First-principles data

TaCuO3 (C2/m, #12); HSE06; mean Ta–neighbor distance (6 nearest neighbors) 2.002 Å
EuAgTeF (P4/nmm); LDA+U; highest spin moment of any atom 6.756 μB